DFT results

cubic LiCa$_3$Te$_4$ [Pm$\bar{3}$m, cubic], wavelength: 633, thickness: 10
functional: r2SCAN+rVV10, from the optical spectrum
plasma energy of the free electrons: 1.94 eV

TmCoGe2 [Cmcm], (131) surface, no spin
functional: r²SCAN
work function: 4.26 eV

Heusler ScNi$_2$Al
functional: r2SCAN, with independent particles
film's extinction coefficient k at 365 nm: 2.11
film's refractive index n at 365 nm: 2.28

monoclinic Mg$_2$Cd$_5$In$_5$ [C2/m, monoclinic]
functional: linear response in r2SCAN
electron-phonon coupling λ in r2SCAN: 0.74